First-principles data

Li2O (space group P-6) was studied in HSE, where its calculated bandgap energy equals 6.88 eV. As measured, Li2O (Fm-3m) has a band gap of 8.0 eV (single crystal).
NiZn2Al (space group Pm) was studied in r²SCAN, where its average volume per atom equals 13.3 A^3/atom.
Within r2SCAN+rVV10, MoGe3P5 (space group P4/nmm) is found to have a crystallographic density Dx of 5.28 g/cm^3, a ΔE vs. competing phases of 321 meV/atom, an energy of cohesion of 3.90 eV/atom and a D(EF) of 0.32 per eV per atom.
NbV3Cr4Al4(10-12) surface (space group P-3m1) was studied in r²SCAN, where its E_surf equals 2.22 J m⁻².
Within r2SCAN+rVV10, In4Sb3 (space group R3m) is found to have a magnetization M of 0.00 μB/atom.
KMnMoO4F (space group C2/c) was studied in r²SCAN, where its E(lowest non-altermagnetic order) − E(lowest altermagnetic order) equals -1.4 meV per magnetic atom.
beta-AgIO3 was studied in HSE, where its calculated direct gap Eg^dir equals 3.89 eV and its bandgap calculated with spin–orbit coupling (SOC) equals 3.78 eV. In experiments on AgIO3 (Pca21), the band gap is 3.4 eV (approximate value).
Within r2SCAN+U, Ni3Si2O5(OH)4 (space group P31m) is found to have a crystallographic density Dx of 3.57 g/cm^3 and a ΔE vs. competing phases of -13 meV/atom.
Within r²SCAN, Fe6Co2Rh3Ga (space group P2/m) is found to have a magnetization M of 1.99 μB/atom.
BiSc3O6 (space group R-3) was studied in r2SCAN+rVV10, where its average volume per atom equals 13.3 A^3/atom.
YCrCoSi2 (space group P4/nmm) was studied in r²SCAN, where its average volume per atom equals 15.6 A^3/atom.
Within r2SCAN+rVV10, ScAg3Sb2 (space group P4/nmm) is found to have an average volume per atom of 20.6 A^3/atom.
Within r²SCAN, TeO3 (space group Im-3) is found to have an ε∞ (r2SCAN) of 4.45.
Within r²SCAN, CuIn2Si2N5 (space group R-3m) is found to have a ΔEf of -0.30 eV/atom.
Within HSE, Li2FeP4O12 (space group Pnna) (element: Li) is found to have an average lithium binding energy of 4.87 eV, an average open-circuit voltage (OCV) for full lithium removal of 4.87 V, a relative volume increase over the lattice with all lithium extracted of 6.0 %, an energy of the fully Li-extracted structure relative to competing phases of 104 meV/atom and a calculated Eg of the Li-free host of 1.51 eV.
Sc29Ta8Ag38Al5 (space group P4/mmm) was studied in r²SCAN, where its shear modulus G equals 41 GPa and its elastic modulus (E) equals 108 GPa.
CuFeSc2O5 (space group P-6m2) was studied in r2SCAN+U, where its stabilisation energy of spiral magnetic order with respect to the lowest-energy collinear order equals 16.4 meV per magnetic atom, its spin rotation per unit length along the spiral propagation direction equals 749 ° per nm, its spin-spiral wavelength λ equals 5 Å and its angle away from parallel or antiparallel alignment for the spiral's nearest rotating spins equals 60 deg.
Within r2SCAN+DMFT on the frontier bands at 600 K, AlMoO3 (space group P21/m) is found to have an instantaneous local moment √⟨m_z²⟩ from DMFT for the frontier bands of 2.95 μ_B.
Within r2SCAN+rVV10, AgNbSiS4 (space group Pnma) is found to have a crystallographic density Dx of 4.38 g/cm^3, a ΔE vs. competing phases of 117 meV/atom and an energy of cohesion of 4.61 eV/atom.
TiSnWO7 (space group P2_1) was studied in r2SCAN+rVV10, where its crystallographic density Dx equals 6.64 g/cm^3, its ΔE vs. competing phases equals 24 meV/atom and its energy of cohesion equals 6.18 eV/atom.
The (10-11) surface of BeMoN2 (space group R3m) was studied in r²SCAN (remark: may be polar), where its E_surf equals 2.43 J m⁻².
Within HSE, Cs3RbPb2Sn2 (space group C2) is found to have a calculated bandgap energy of 1.10 eV.
SrTa2H6 (space group Cc) was studied in r²SCAN, where its average volume per atom equals 9.9 A^3/atom.
Within r2SCAN+U, Ni3ZrO5 (space group P-1) is found to have a calculated direct gap Eg^dir of 3.31 eV.